First-principles data

gaseous SbH2Et, name: ethyldihydridoantimony by B2GP-PLYP-D3(BJ)//ωB97X-D3(BJ) (remark: not checked against measurements) -> vertical ionisation energy (VIE) 8.94 eV, adiabatic ionisation energy 8.46 eV